Simulation summary

| formula | symmetry | method | formation energy [eV per atom] |
|---|---|---|---|
| Cd3BeSe3Te | P3m1 | PBEsol+D3(BJ) | -0.4 |